LDA predicts that wurtzite Al0.75Sc0.25N with La on 8.33% of the cation sites ((0001) film at +3% biaxial strain, one quasi-random Al32Sc12La4N48 cell) (remark: the same calculation in r2SCAN+rVV10 missed its lab check) has an ordinary component of the high-frequency dielectric tensor, E ⊥ c of 5.79 and an extraordinary component of the high-frequency dielectric tensor, E ∥ c of 6.02.
PBEsol predicts that GaN (wurtzite), In content 33.3% of cation sites ((0001) film, +3% epitaxial strain, one Ga$_{32}$In$_{16}$N$_{48}$ SQS supercell) (remark: the same calculation in r2SCAN+rVV10 missed its lab check) has an ordinary component of the high-frequency dielectric tensor, E ⊥ c of 7.34 and an extraordinary component of the high-frequency dielectric tensor, E ∥ c of 7.47.
r2SCAN predicts that GaN (wurtzite), La content 8.33% of cation sites ((0001) film, -1% epitaxial strain, one Ga$_{44}$La$_{4}$N$_{48}$ SQS supercell) (remark: the same calculation in r2SCAN+rVV10 missed its lab check) has an ordinary component of the high-frequency dielectric tensor, E ⊥ c of 5.74 and an extraordinary component of the high-frequency dielectric tensor, E ∥ c of 5.95.
LDA gives Al$_{0.67}$Sc$_{0.33}$N (wurtzite), B content 16.7% of cation sites ((0001) film, +2% epitaxial strain, one Al$_{24}$Sc$_{16}$B$_{8}$N$_{48}$ SQS supercell) (remark: the same calculation in r2SCAN+rVV10 missed its lab check) an ordinary component of the high-frequency dielectric tensor, E ⊥ c of 5.80 and an extraordinary component of the high-frequency dielectric tensor, E ∥ c of 6.03.
HSE06 predicts that wurtzite GaN with 12.5% Mg and 12.5% Ge on the cation sublattice (zero external stress, random alloy modelled by one Ga$_{36}$Mg$_{6}$Ge$_{6}$N$_{48}$ SQS) (remark: the same calculation in r2SCAN+rVV10 missed its lab check) has an ordinary component of the high-frequency dielectric tensor, E ⊥ c of 5.02 and an extraordinary component of the high-frequency dielectric tensor, E ∥ c of 5.17.
r²SCAN+rVV10 gives wurtzite GaN with 8.33% Be and 8.33% Sn on the cation sublattice (zero external stress, random alloy modelled by one Ga$_{40}$Be$_{4}$Sn$_{4}$N$_{48}$ SQS) (remark: this method missed its lab check) an ordinary component of the high-frequency dielectric tensor, E ⊥ c of 5.56 and an extraordinary component of the high-frequency dielectric tensor, E ∥ c of 5.79.
r²SCAN+rVV10 gives AlN (wurtzite), Y content 16.7% of cation sites ((0001) film, +1% epitaxial strain, one Al$_{40}$Y$_{8}$N$_{48}$ SQS supercell) (remark: this method missed its lab check) an ordinary component of the high-frequency dielectric tensor, E ⊥ c of 4.73 and an extraordinary component of the high-frequency dielectric tensor, E ∥ c of 4.86.
r²SCAN+rVV10 gives GaN (wurtzite), Yb content 4.17% of cation sites (zero external stress, random alloy modelled by one Ga$_{46}$Yb$_{2}$N$_{48}$ SQS) (remark: this method missed its lab check) an ordinary component of the high-frequency dielectric tensor, E ⊥ c of 5.46 and an extraordinary component of the high-frequency dielectric tensor, E ∥ c of 5.61.